First-principles data

Within SOGGA, KPH2 in Imm2 is found to have a reciprocal of the direction-averaged inverse hole effective mass of 0.618 m_e.
Within DFT-PBEsol, ZrAg2TeO6 in R3 (remark: doubtful) is found to have a reciprocal of the direction-averaged inverse hole effective mass of 2.558 m_e.
Within r2SCAN+D3(BJ), Al2InAs3 in Pmn21 is found to have a reciprocal of the direction-averaged inverse hole effective mass of 0.362 m_e.
ordered Ba0.5Ca0.5AgAs0.5P0.5 in C2/m was studied in GAM (remark: doubtful: the gap is so narrow that the bands may be inverted), where its reciprocal of the direction-averaged inverse hole effective mass equals 0.077 m_e.
YLiTe2 in P3m1 was studied in v2-sregTM, where its reciprocal of the direction-averaged inverse hole effective mass equals 0.391 m_e.
ordered In0.25Al0.75Se in P63mc was studied in r2SCAN+D3(BJ), where its reciprocal of the direction-averaged inverse hole effective mass equals 0.474 m_e.
Within DFT (r2SCAN), LiAgIn2S4 in I-4 is found to have a reciprocal of the direction-averaged inverse hole effective mass of 0.562 m_e.
Sn2PtSeS5 in Cm was studied in r2SCAN+rVV10 (remark: doubtful), where its reciprocal of the direction-averaged inverse hole effective mass equals 1.189 m_e.
Within DFT (LDA), half-Heusler RuZrTe is found to have a reciprocal of the direction-averaged inverse hole effective mass of 0.685 m_e, a Hill shear modulus of 68.23 GPa, a polycrystalline Young's modulus (Hill) of 179.8 GPa, an elastic stiffness constant C11 of 259.6 GPa and an elastic stiffness constant C12 of 116.9 GPa.
LiNaSe in P42/mmc was studied in DFT (r2SCAN), where its reciprocal of the direction-averaged inverse hole effective mass equals 0.787 m_e.
InKSi in P-6m2 was studied in DFT (r2SCAN) (remark: doubtful: the gap is so narrow that the bands may be inverted), where its reciprocal of the direction-averaged inverse hole effective mass equals 0.371 m_e.
Within DFT-PBEsol, AlRbSe2 in R-3m is found to have a reciprocal of the direction-averaged inverse hole effective mass of 0.532 m_e, a Hill shear modulus of 26.33 GPa, a polycrystalline Young's modulus (Hill) of 66.43 GPa, an elastic stiffness constant C11 of 82.59 GPa and an elastic stiffness constant C12 of 32.73 GPa.
ordered KLiS0.5Se0.5 in P4mm was studied in DFT-PBEsol (remark: doubtful), where its reciprocal of the direction-averaged inverse hole effective mass equals 1.019 m_e.
Within r2SCAN+D4, ordered GaP0.6Sb0.4 in I-4m2 is found to have a reciprocal of the direction-averaged inverse hole effective mass of 0.165 m_e.
CdCu2SiS2Te2 in Fmm2 was studied in DFT-PBEsol, where its reciprocal of the direction-averaged inverse hole effective mass equals 0.443 m_e, its Hill shear modulus equals 24.11 GPa, its polycrystalline Young's modulus (Hill) equals 64.49 GPa, its Poisson's ratio (Hill) equals 0.337 and its longitudinal wave speed cL in a polycrystal equals 4.275 km s⁻¹.
Sc2InAlN4 in Cm was studied in DFT-PBEsol, where its reciprocal of the direction-averaged inverse hole effective mass equals 0.529 m_e, its Hill shear modulus equals 133.7 GPa, its polycrystalline Young's modulus (Hill) equals 330.6 GPa, its Poisson's ratio (Hill) equals 0.236 and its longitudinal wave speed cL in a polycrystal equals 8.371 km s⁻¹.